DFT results

formula & space group & case & functional & result \\
\hline
YNi$_3$Si$_2$ & P6/mmm, no. 191 & - & WC & near-Fermi-level density of states (DOS, window half-width ≈ 0.4 eV) 0.654 states/eV per atom \\
2H-tungsten ditelluride & - & Pt$_\text{W}$, 1 in every 8 substituted & DFT-LDA & calculated occupied-unoccupied gap 0.000 eV \\